Calculated properties

RPBE gives Si dangling bond back-bonded to one Ge, one O and one Si near the interface of HfO$_2$/SiO$_2$ on Si$_{0.75}$Ge$_{0.25}$(001) pseudomorphically strained to Si (0.6 Å into the Si0.75Ge0.25 from interface 1, the upper (001) face of Si0.75Ge0.25 against SiO2, total charge 0, reaction: Si-H + H′2 → Si-H′ + HH′) (remark: one path at one site in one model; more than one step, with one saddle converged; the same calculation in HSE06 missed its lab check) an energy of the transition state relative to the neutral passivated site alone and H2 in the gas of 2.58 eV.
r²SCAN+rVV10 gives an unsaturated bond on a Ga atom bonded to three N atoms, close to the interface of SiO$_2$ on the polar faces of GaN (0.7 Å into the GaN from interface 1, the Ga face, (0001), of GaN against SiO2, total charge 0, reaction: Ga-H + H′2 → Ga-H′ + HH′) (remark: one path at one site in one model; an end point may not be fully relaxed; more than one step, with one saddle converged; not checked against measurements) an energy of the transition state relative to the neutral passivated site alone and H2 in the gas of 1.07 eV.